Calculated properties

According to DFT (r2SCAN), Cu3 O12 Pd4 (space group Im$\bar{3}$) has a lightness (L*) of 68, a CIE a* of 2, a b* (CIELAB color) of -7 and a C* (CIELAB color) of 7.